DFT results

B3LYP-D4/C-PCM with no outer waters gives aqueous [Si(C6H5O2)2(OH)2] (tetrahedral, singlet, ligand bound by 2 phenolic O, protonated at phenolic O ×2; ligand, in any protonation state: catecholate) a highest harmonic frequency of 3812 cm⁻¹. rev-vdW-DF2 gives the reaction Ru(hfac)2(CO)2* + O* → Ru(hfac)(CO)2* + CF3C(O)2CHC(CF3)O* on Ru(0001) (hfac: hexafluoroacetylacetonate) (remark: this method puts whole depositions too far uphill) an energy change of the surface reaction, each species adsorbed on its own of -0.47 eV. r2SCAN+rVV10 predicts that the reaction Al-O + NH3 → Al-NH2 + H-O of one molecule with one Al-O bond in amorphous phase of Al2O3 (at one 1.91 Å bond picked as typical, with the attacked Al bonded to 5 O, and the leaving O to 4 Al at angles of 91°, 92° and 156° to the bond) (remark: a learned potential made the glass; other bonds change too; the starting state may be no true minimum) has a zero-point vibrational energy correction for the pre-reactive complex with respect to the separated molecule and glass of 0.19 eV. rev-vdW-DF2 gives Ir(CH2CHCH2)(ads) on Ir(111) (remark: this method missed its lab check) a formation energy referenced to solid Ir and gas-phase CH4 and H2 of 2.88 eV. ωB97M-V//PBE0-D3(BJ) gives the gas-phase reaction NbOCl3 → NbCl3 + O (remark: not checked against measurements) a reaction enthalpy at 298 K of 712.4 kJ/mol. ωB97M-V//r2SCAN+rVV10 gives the reaction Zr* + 4 F* + 4 Hacac(g) → Zr vacancy + Zr(acac)4(g) + 4 HF(g) at a top Zr atom (originally bonded to 6 F) on β-ZrF4(-111) (1.80 nm² cell) (remark: r2SCAN+rVV10 missed its lab check on which materials etch) an energy change of the overall reaction per etched atom of 2.47 eV. ωB97M-V//r2SCAN+rVV10 gives the etch step PF3(g) → F (on 2 Hf) + PF2 (on 1 Hf and 1 O) (PF3 breaking its P-F bond) on uncovered monoclinic HfO2 (001) (1.06 nm² cell) (remark: not checked against measurements; the surface is metastable, as it has a lower form) an activation energy from the adsorbed state of 0.07 eV, an ETS − E_separated reactants of -0.77 eV, an Ea,rev of 2.50 eV and a largest cumulative energy rise between any state and a later one on the reaction pathway of 0.07 eV. PBEsol predicts that a single Ru adatom on W(110) with Cr in a quarter of its top layer (remark: the added element's arrangement is assumed) has a d_min(adatom–Cr) at the lowest-energy adsorption site of 2.19 Å, an adsorption height at the most stable site, measured from the clean surface's topmost atom of 1.62 Å, a Bader charge q in the most favorable site of -0.60 e and a size of the adatom's Hirshfeld spin moment at its lowest-energy binding site of 0.00 μB. r2SCAN-D4//ωB97X-D3(BJ) predicts that homolytic cleavage of the Ru–O bond in gaseous RuO (remark: not checked against measurements; an atom's spin-orbit lowering may be too small) has a D_0 of 5.24 eV. rev-vdW-DF2 predicts that solid Ga2(C2H6NO)2(Me)4 (C2H6NO has SMILES CN(C)[O-]) (molecular crystal, space group P21/c, 2 formula units per primitive cell) (remark: this method missed its lab check on differences between like compounds; melting and decomposition are ignored; this method overstates metal-organics' vapor pressures, on average over tenfold; this functional's sublimation energies depend on the pseudopotentials) has a decadic logarithm of the saturation pressure p_sat in Pa at 25 °C of -0.4, a decadic logarithm of the saturation pressure p_sat in Pa at 75 °C of 2.0, a decadic logarithm of the saturation pressure p_sat in Pa at 125 °C of 3.9 and a sublimation point at 1 Torr of 350 K. RPBE//rev-vdW-DF2 gives acac* + N2H4* → Hacac* + NH2NH* on Mo(111) (Hacac: acetylacetone (enol), acac: acetylacetonate) an activation energy Ea (reference: reactants adsorbed separately) of 0.71 eV. HISS gives interstitial iridium in beta-Si3N4 (P63/m, No. 176) (net spin 1 μB at charge 0 and 0 μB at charge -1) (remark: such values missed their lab check) a vertical luminescence energy for conduction-band electron capture, initial defect charge 0 of 1.10 eV, an optical ionization energy (vertical) for electron detrapping from charge -1 of 4.15 eV, a vertical optical emission energy, defect to valence band, charge -1 before capture of 2.47 eV and an E_opt (vertical), hole photoionization to the valence band from charge 0 of 5.53 eV.